DFT results

- Si(100)-(2×1), with one Cl on each dimer atom, etch step (*Ge)2SiCl2 + Cl(g) → (*Ge)SiCl3 + *Ge• (Cl• breaking the Si-Ge back bond, from the Si side; once the site has reacted with 1 Cl2; Ge in place of two of the site's Si neighbours), 1.18 nm² cell: r2SCAN+rVV10 (remark: includes the strain of a crowded layer; without the halogen atom's spin-orbit coupling) zero-point energy contribution to the adsorption energy prior to reaction 0.01 eV
- bare bixbyite In2O3(111), reaction MoO2Cl2 → MoO2Cl* + Cl* (dissociative adsorption), 1.78 nm² cell: r2SCAN+rVV10 ZPE contribution to the adsorption energy of the precursor state before reaction 0.03 eV, ZPE(product) − ZPE(separated reactants) 0.02 eV
- GaN(10-10), with one NH2 on each top Ga and one H on each top N, reaction N-GaMe2* + NH2 → N-GaMe(CH2)* + NH3 (hydrogen abstraction by a radical; following N-H* + GaMe3 → N-GaMe2* + CH4; the grafted Ga is bonded to one N and one NH2 of the surface), 0.99 nm² cell: r2SCAN+rVV10 (remark: no other adsorption site was searched) zero-point vibrational energy (ZPVE) correction to the adsorption energy prior to reaction 0.03 eV
- Mo(110), with half a layer of O in threefold hollows (2×1), etch step HBr(g) → Br (on 3 Mo) + H (on 1 O) (HBr splitting its H-Br bond, starting over Mo and O), 1.12 nm² cell: r2SCAN+rVV10 zero-point energy contribution to the adsorption energy prior to reaction 0.03 eV, ZPVE correction to ΔE_rxn (product relative to separated reactants) 0.15 eV
- (010) surface of YF3, ligand transfer F* + BCl3 → Cl* + BFCl2, which hands Cl to a top Y atom (originally bonded to 8 F), 1.66 nm² cell: r2SCAN+rVV10 zero-point energy contribution to the adsorption energy prior to reaction 0.04 eV, zero-point vibrational energy correction to the overall reaction energy, separated reactants to separated products 0.02 eV
- H-covered Ge(111), reaction Ge2H6(g) + H* → GeH3* + GeH4(g) (exchange with a surface group; the molecule's Ge atom gives one of its own H atoms to the leaving group, and takes the surface's) at a surface Ge atom, 1.25 nm² cell: r2SCAN+rVV10 ZPE contribution to the adsorption energy of the precursor state before reaction 0.02 eV, zero-point vibrational energy (ZPVE) correction to the reaction energy between separated reactants and separated products -0.01 eV
- hydroxylated (101) surface of α-cristobalite SiO2, 4.9 OH nm⁻², all single silanols, reaction O-Zr(NEtMe)3* + H2O → O-Zr(NEtMe)2(OH)* + HNEtMe (co-reactant's ligand exchange; following O-H* + Zr(NEtMe)4 → O-Zr(NEtMe)3* + HNEtMe; the grafted Zr is bonded to one O and one OH of the surface), 1.63 nm² cell: r2SCAN+rVV10 ZPE contribution to the adsorption energy of the precursor state before reaction 0.13 eV, zero-point vibrational energy (ZPVE) correction to the reaction energy between separated reactants and separated products 0.11 eV
- otherwise H-covered 4H-SiC(0001), reaction SiCl3CH3(g) → SiCl2CH3* + Cl* (dissociative adsorption) at two neighbouring top atoms (bare Si and bare Si), 0.98 nm² cell: r2SCAN+rVV10 (remark: a structure isn't fully relaxed; its electronic state is in doubt) ZPE contribution to the adsorption energy of the precursor state before reaction 0.01 eV
- bare Cu(110) surface, reaction MoO2Cl2 → MoO2Cl* + Cl* (dissociative adsorption), 1.08 nm² cell: r2SCAN+rVV10 ZPE contribution to the adsorption energy of the precursor state before reaction 0.00 eV, ZPE(product) − ZPE(separated reactants) 0.00 eV
- fluorinated wz-ZnO(10-10), 11.9 F nm⁻², ligand transfer F* + SiHCl(CH3)2 → H* + SiFCl(CH3)2, which hands H to a top Zn atom (originally bonded to 4 F and 1 O), 1.34 nm² cell: r2SCAN+rVV10 (remark: the surface is metastable, as it has a lower form) zero-point energy contribution to the adsorption energy prior to reaction 0.04 eV
- amorphous InGaZnO4 surface bearing 6.9 OH groups per nm², reaction O-AlMeCl* + H2O → O-AlCl(OH)* + CH4 (co-reactant's ligand exchange; following O-H* + AlMe2Cl → O-AlMeCl* + CH4; the grafted Al is bonded to one O and one OH of the surface), 1.16 nm² cell: r2SCAN+rVV10 (remark: one patch of a glass that a learned potential made) ZPE contribution to the adsorption energy of the precursor state before reaction 0.11 eV
- GaAs(110), with one OH on each top Ga and one H on each top As, etch step *Ga + *AsH2 + HF(g) → *Ga-F + AsH3(g) (HF turning AsH2 into AsH3; once the site has reacted with 1 HF), 1.35 nm² cell: r2SCAN+rVV10 (remark: the surface is metastable, as it has a lower form) zero-point energy contribution to the adsorption energy prior to reaction 0.07 eV